Calculated properties

With RPBE//r2SCAN+rVV10, we obtain for the reaction Si2H6(g) → SiH3* + SiH3* (dissociative adsorption; SiH3 goes to the Ge atom and SiH3 to the Sn atom) at neighbouring atoms of two dimers in one row (bare Ge and bare Sn) on otherwise H-covered Ge(001)-2×1 (2.56 nm² cell) (remark: r2SCAN+rVV10 missed its lab check on barriers; a lower path may exist) a ΔE‡ (from the adsorbed state) of 0.75 eV, an ETS relative to separated reactants of 0.97 eV, an activation energy for the back reaction of 2.04 eV and an overall barrier height, largest energy difference between any state and a later, higher one of 0.97 eV. With r2SCAN+rVV10, we obtain for the etch step *RuOCl + *Cl → RuOCl2(g) (the Ru is an adatom, and takes Cl from the terrace) on Ru(10-10) whose terrace holds 6.5 Cl atoms per nm² (0.92 nm² cell) (remark: not checked against measurements; r2SCAN+rVV10's magnetism here may be an artefact; the saddle may be that of another motion) an E_act of 0.42 eV and an energy barrier of the back reaction from the adsorbed products of 0.04 eV. Calculations on the reaction O-H* + SiH3(NiPr2) → O-SiH3* + HNiPr2 (first ligand exchange) on 4H-SiC(0001) with 1 ML OH (one per top Si atom) (0.98 nm² cell) with ωB97M-V//r2SCAN+rVV10 with a CCSD(T) cluster correction (remark: r2SCAN+rVV10 missed its lab check on barriers; a higher saddle may lie on the way; a lower path may exist; on the hexagonally stacked one of this polytype's two terraces) yield a ΔE‡ (from the adsorbed state) of 0.68 eV and an ETS relative to separated reactants of 0.10 eV. Calculations on the etch step (*O)SiCl3 + HCl(g) + H2O(g) → *OH + H2O(g) + SiCl4(g) (HCl breaking the last Si-O back bond, with H2O as the proton's relay; once the site has reacted with 2 HCl) on low-cristobalite SiO2(101) surface with 4.9 Cl per 100 Å² (1.63 nm² cell) with rev-vdW-DF2//r2SCAN+rVV10 (remark: r2SCAN+rVV10 missed its lab check on barriers) yield a barrier height ΔE‡ above the adsorbed pre-reaction complex of 1.50 eV, a TS energy relative to isolated reactants of 0.87 eV, an energy barrier for the back reaction from the adsorbed product complex of 1.57 eV and an overall activation energy (maximum energy rise from any state to any later state, desorption included) of 1.50 eV. With r2SCAN+rVV10, we obtain for the reaction Ga(CH3)3(g) → Ga(CH3)2* + CH3* (dissociative adsorption; Ga(CH3)2 goes to the As atom and CH3 to the Ga atom) at two bonded surface atoms (bare Ga and bare As) on bare GaAs(111)A-(2×2) (1.66 nm² cell) (remark: this method missed its lab check on barriers) a ΔE‡ (from the adsorbed state) of 0.04 eV, an ETS relative to separated reactants of -0.63 eV, an activation energy for the back reaction of 0.60 eV and an overall barrier height, largest energy difference between any state and a later, higher one of 0.04 eV. With rev-vdW-DF2//r2SCAN+rVV10, we obtain for the etch step SF4(g) → F (on 3 Mo) + SF3 (near the surface, with no covalent bond to it) (SF4 breaking its S-F bond) on monolayer MoS2, with one top S in 16 missing (1.40 nm² cell) (remark: not checked against measurements; the path was followed in a higher electronic state) a barrier height ΔE‡ above the adsorbed pre-reaction complex of 0.61 eV, a TS energy relative to isolated reactants of 0.31 eV, an energy barrier for the reverse reaction of 1.04 eV and a ΔE‡_overall (maximum of Ej − Ei with state j after state i) of 0.61 eV. Calculations on the reaction H(g) + SiH2Cl* → SiH2* + HCl(g) (abstraction by a radical) at a surface C atom on diamond (110) face with all other surface sites capped by H atoms (a neighbouring C bears H, 1.07 nm² cell) with rev-vdW-DF2//r2SCAN+rVV10 (remark: r2SCAN+rVV10 missed its lab check on barriers) yield a ΔE‡ (from the adsorbed state) of 0.24 eV, an ETS relative to separated reactants of 0.13 eV, a reverse barrier height with respect to the products in their adsorbed state of 0.47 eV and an overall activation energy, largest rise from any state to a later one, with desorption included of 0.24 eV. With RPBE//r2SCAN+rVV10, we obtain for the etch step SF6(g) → F (on 1 Ti) + SF5 (on 1 O) (SF6 breaking its S-F bond) on bare (110) surface of rutile TiO2 (1.15 nm² cell) (remark: not checked against measurements; its electronic state is in doubt; sensitive to the slab's thickness; the saddle may be that of another motion) a barrier height measured from the adsorbed state of 1.20 eV, a transition state energy with respect to the separated reactants of 1.55 eV, an energy barrier for the back reaction of 1.99 eV and a maximum energy climb along the reaction path, from any state to a later one of 1.55 eV.